Simulation summary

With r²SCAN+rVV10, we obtain for Y-doped wurtzite GaN with Y on 8.33% of cation sites ((0001) film, biaxial strain ε = +3%, one quasi-random cation arrangement in a Ga44Y4N48 cell) (remark: not checked against measurements) an electromechanical coupling coefficient k_t² of 7.0 %.
Calculations on wurtzite AlN with Lu on 8.33% of the cation sites ((0001) film at 0% biaxial strain, one quasi-random Al44Lu4N48 cell) with PBEsol (remark: the same calculation in r2SCAN+rVV10 missed its lab check) yield an electromechanical coupling coefficient k_t² of 10.0 %.
Calculations on wurtzite AlN with Sc on 8.33% of the cation sites ((0001) film at +2% biaxial strain, one quasi-random Al44Sc4N48 cell) with r²SCAN+rVV10 (remark: this method missed its lab check) yield an electromechanical coupling coefficient k_t² of 16.1 %.
With PBEsol, we obtain for Mg and Ta co-doped wurtzite AlN (16.7% and 8.33% of cation sites, respectively) ((0001) film, biaxial strain ε = +3%, one quasi-random cation arrangement in an Al36Mg8Ta4N48 cell) (remark: the same calculation in r2SCAN+rVV10 missed its lab check) an electromechanical coupling coefficient k_t² of 30.8 %.